Computed values

When TiCr₂Sn₆ (space group C222, orthorhombic) is calculated with WC, the magnetization M is 0.55 μB per atom.
We ran PBEsol on an atomically thin sheet of Hf₃S₄Se₂ and found that its electron affinity is 5.05 eV.
When NbSSe (space group P-6m2, hexagonal) (under biaxial strain of -0.75% in the (0001) plane) is calculated with PBE+D3(BJ), the lattice strain Δd/d0 of the (0001) planes is 0.313 %.
We ran PBE on B2 NiGa (space group Pm-3m, cubic) and found that its Hill-averaged Poisson ratio is 0.375.
We ran PBEsol on ordered Ga₀.₅Al₀.₅Sb₀.₂₅P₀.₂₅As₀.₅ (space group Aem2, orthorhombic) (under biaxial strain of -1.5% in the (010) plane) and found that its effective mass of electrons is 0.14 mₑ.
We ran SevenNet-l3i5 (machine-learned potential) on Fe₃Pd₂ (space group P4/mmm, tetragonal) (remark: without LO-TO splitting) and found that its ω_max(Γ) is 353 cm-1.
When Bi2SbTe3 (space group P3m1) is calculated with PBE+D3(BJ), the formation enthalpy is -0.15 eV/atom.
When Sr₂HfSnO₆ (space group P4/mmm, tetragonal) is calculated with TPSS, the computed Eg is 2.60 eV.
We ran MACE-MPA-0 (machine-learned potential) on Ba₃Zr₂TiO₉ (space group P4/mmm, tetragonal) (uniaxial strain ∥ [110]: +0.5%) and found that its volume per atom is 14.7 Å3/atom.
We ran PBE on Ag₂PdBr₄ (space group P4/mmm, tetragonal) and found that its volume per atom is 27.7 Å3/atom.
We ran r²SCAN on ordered MgSe₀.₂₅Te₀.₇₅ (space group P3m1, trigonal) (under biaxial strain of -0.5% in the (0001) plane) and found that its computed lowest direct bandgap is 2.746 eV.
When Ge₂Ga₂Te₅ (space group P-3m1, trigonal) (under biaxial strain of +2% in the (0001) plane) is calculated with LDA, the volume per atom is 26.2 Å3/atom.
We ran MACE-MPA-0 (machine-learned potential) on MgLaLuO₄ (space group I4mm, tetragonal) (at 6 GPa) and found that its volume per atom is 12.2 Å3/atom.
We ran MACE-MPA-0 (machine-learned potential) on an atomically thin sheet of Sb₆STe₈ (under an in-plane biaxial strain of +2.4%) and found that its total energy per atom referenced to zero strain is 7.007 meV atom⁻¹ and its average in-plane stress (tensile positive) is 1.388 N/m.
We ran PBE+U on K₂TlV₃F₁₂ (space group R-3m, rhombohedral) and found that its a is 7.639 angstrom and its unit-cell parameter c is 18.45 angstrom.
When BSb (space group P3m1, trigonal) is calculated with rev-vdW-DF2, the minimum optical phonon frequency ω_min at the Γ point (imaginary modes negative) is 12.79 cm-1.